{"compound": "monoclinic TiWSn6", "space_group": "C2/m, No. 12", "method": "PBE", "mean distance from the Sn site to its 12 nearest neighbours [Å]": 3.225}